Computed values

Al3Ru2 (I4/mmm), Br trapped at a vacancy of Al, energetically preferred site on the Al sublattice / r2SCAN+rVV10 on rescaled r2SCAN geometries (remark: not checked against measurements; the small cell strains the interstitial, raising its energy) / log₁₀ cv for 50% Br trapping at 100 °C (cv in vacancies per host atom) -84.4 / log₁₀ cv for 50% Br trapping at 400 °C (cv in vacancies per host atom) -47.1 / log₁₀ cv for 50% Br trapping at 800 °C (cv in vacancies per host atom) -29.8